Task: estimate the DFT (r2SCAN) result for BaAu2Si (I41/amd).
Answer: E_f -0.56 eV/atom

Task: estimate the MACE-MPA-0 (machine-learned potential) result for Ge on the Sn site (Ge_Sn) in Cu3Au-type Ni₃Sn (1-in-8 replacement).
Answer: substitutional energy -0.20 eV

Task: estimate the DFT (r2SCAN) result for PtPdNi₂ (R3m).
Answer: a-axis length 2.690 Å, c-axis lattice parameter 25.34 Å, mass density 13.14 g/cm³, average nearest-neighbor distance 2.610 Å and closest atom–atom distance 2.597 Å

Q: What does r2SCAN+SOC give for a neutral vacancy on the Pt sublattice (V_Pt) (4-fold site) in MgLa₂Pt₃Sn₄ (P4̄m2) (pure-element reservoirs, 30-atom supercell) (remark: doubtful: it includes the strain energy of another functional's geometry)?
A: The defect formation energy is 2.15 eV.

Task: estimate the DFT (r2SCAN) result for the (110) surface of Mn2RuSn (F-43m) (4.3 Å film) (remark: doubtful: it includes the strain energy of another functional's geometry).
Answer: E_surf 1.04 J m⁻²

Task: estimate the r2SCAN+rVV10 result for Mn₃FeBC₃ (Pm) (remark: doubtful: the cell and its end members may not have kept one structure).
Answer: ΔE_mix vs. Pm Mn₃FeB₄ and Pm Mn₃FeC₄ -49.93 meV per atom

Task: estimate the DFT (r2SCAN) result for a neutral O vacancy (next to 1 Nb and 1 Ti) in Ba3NbTi2O9 (P-3m1) (30-atom cell).
Answer: mean outward relaxation of the nearest neighbours around the defect 0.119 Å and largest host-atom relaxation distance 0.130 Å

Task: estimate the DFT (LDA) result for Pb on the Co site (Pb_Co) in L12 VCo₃ (1-in-24 replacement).
Answer: D(E) averaged from about 0.4 eV below to about 0.4 eV above EF 0.999 states/eV per atom

Task: estimate the r2SCAN+D3(BJ) result for a neutral N vacancy in Sr5IrSnN2 (P4/mmm) (36-atom cell, from the pure elements) (remark: not the ground state).
Answer: defect formation energy 2.60 eV

Task: estimate the DFT (r2SCAN) result for ZrTi₃V₂C₆(100) surface (C2/m) (thickness t = 13.7 Å).
Answer: WF 4.24 eV

Q: What does r2SCAN-L give for Nb on the Mo site (Nb_Mo) in La₂MoO₆ (P2₁/c) (1-in-4 replacement) (remark: doubtful: it includes the strain energy of another functional's geometry)?
A: The substitutional energy is -0.43 eV.

Q: What does DFT-PBEsol give for PuRu(110) surface (Pm3̄m) (thickness t = 7.0 Å) (remark: doubtful)?
A: The magnetic moment is 2.14 μ_B/atom.